Computed values

compound & space group & system & theory & result \\
\hline
4H-SiC & P63mc & N on C's site, 4H polytype, charge +1, C3v symmetry, atom: the defect's N, with 4 Si as neighbours & r2SCAN & largest eigenvalue of the on-site force-constant matrix (all other atoms held fixed) 18.5 eV/Å²; intermediate principal value of the onsite force-constant tensor Φ$_{ii}$ (all other atoms clamped) 18.4 eV/Å²; self-force constant along the softest principal axis with the rest of the lattice frozen 18.3 eV/Å² \\
Si & - & fluorine interstitial adjacent to substitutional antimony, charge 0, C3v symmetry, atom: the defect's F, with 1 Si as neighbours & r2SCAN & largest eigenvalue of the on-site force-constant matrix (all other atoms held fixed) 12.6 eV/Å²; intermediate principal value of the onsite force-constant tensor Φ$_{ii}$ (all other atoms clamped) 4.74 eV/Å²; self-force constant along the softest principal axis with the rest of the lattice frozen 4.64 eV/Å² \\
monoclinic HfO$_{2}$ & - & hydrogen interstitial adjacent to aluminum replacing hafnium, charge 0, C1 symmetry, atom: the defect's H, with 1 O and 1 Hf as neighbours & r2SCAN & largest eigenvalue of the on-site force-constant matrix (all other atoms held fixed) 45.9 eV/Å²; intermediate principal value of the onsite force-constant tensor Φ$_{ii}$ (all other atoms clamped) 3.38 eV/Å²; self-force constant along the softest principal axis with the rest of the lattice frozen 1.13 eV/Å²; harmonic ZPE(H) − ZPE(D) 88 meV \\
alpha-quartz SiO$_{2}$ & - & phosphorus replacing silicon adjacent to carbon replacing silicon, charge +1, C1 symmetry, atom: the defect's C, with 3 O as neighbours & r2SCAN & largest eigenvalue of the on-site force-constant matrix (all other atoms held fixed) 76.6 eV/Å²; intermediate principal value of the onsite force-constant tensor Φ$_{ii}$ (all other atoms clamped) 72.5 eV/Å²; self-force constant along the softest principal axis with the rest of the lattice frozen 17.4 eV/Å² \\